| Crystal | Functional | Remark | Hole mass (harmonic mean over directions) [m_e] |
|---|---|---|---|
| cubic perovskite caesium calcium fluoride | r2SCAN | doubtful | 3.588 |